Simulation summary

crystal	space group	case	method	remark	valence band maximum below the vacuum level [eV]	measured
cesium bismuth fluoride (CsBi2F7)	Cmmm	(100) surface plane, 14.5 Å thick film	r²SCAN+SOC	-	6.69	-
manganese zirconium tungsten oxide (Mn2ZrWO8)	Cmmm	(010) surface plane, 3.5 Å thick film	r2SCAN meta-GGA	not the ground state	7.40	-
gallium(III) arsenide(100) surface	P4_2/mnm	6.9 Å thick film	HSE06 hybrid DFT	-	5.48	GaAs (F-43m): ionisation energy 5.4 eV (single crystal, (100) face, 298 K, photoemission yield spectroscopy)
ordered Si1.5Ge0.5C(100) surface	Pmn2_1	6.2 Å thick film	DFT (PBEsol)	-	4.87	-
ordered GeS0.5Te0.5	Pmc2_1	atomically thin sheet, 4 ML	HSE06 hybrid DFT	doubtful	4.07	-
GeSiO4	P-421m	(001) surface, 11.2 Å film	r2SCAN meta-GGA	-	6.69	-
Ga2SeS	-	sheet	r2SCAN meta-GGA	-	6.22	-
Sn2HfS3Se3	-	Pb(Sn) (next to 4 S and 2 Se) in a sheet, 25% Pb substitution	DFT-LDA	-	6.30	-
CoSrSeO6(11-20) surface	P312	4.9 Å thick film	DFT (PBEsol)	-	6.56	-
SnGe4Si(010) surface	Cm	8.2-Å-thick slab passivated with hydrogen	HSE06 hybrid DFT	-	4.78	-
LiRbGeF6(11-20) surface	P312	7.8 Å thick film	DFT (PBEsol)	-	6.92	-
In4CdSb4S(11-20) surface	R3m	9.1 Å thick film	DFT-LDA	-	4.92	-
magnesium sesquicarbide(010) surface	C2/m	14.0 Å thick film	DFT (PBEsol)	-	4.26	-
SbSeO	C2	atomically thin sheet, 4 ML	r²SCAN+D3(BJ)	-	5.16	-
Mo5S7SeTe2	Cm	sheet, 2 layers	HSE06+D3(BJ)	doubtful	5.69	-
HBiSe2O6	-	neutral Se vacancy (site 1 of 2) in a sheet, 30-atom cell	HSE06 hybrid DFT	doubtful	6.46	-
Al2GaN2P(11-20) surface	P3m1	10.0 Å thick film	DFT (PBEsol)	-	4.51	-
potassium barium antimonide (KBaSb)	P6_3/mmc	(11-20) surface plane, 8.9 Å thick film	DFT (PBEsol)	-	2.77	-
zinc metasilicate(100) surface	Pnma	9.8 Å thick film	HLE17	-	7.89	-
Pb3S2Se(100) surface	P2_1/m	14.6 Å thick film	WC	-	4.53	-
sodium peroxide(010) surface	Immm	9.7 Å thick film	r²SCAN+rVV10	-	4.02	-
ordered GaSe0.75S0.25	Cm	atomically thin sheet, 2 ML	r²SCAN+D3(BJ)	doubtful	5.88	-
indium manganese iodide (InMnI3)	C2/m	(001) surface plane, 10.6 Å thick film	HSE06 hybrid DFT	not the ground state	6.27	-
ordered Hg0.2Zn0.8S0.6Se0.4(010) surface	Imm2	7.9 Å thick film	vdW-DF-cx	-	5.70	-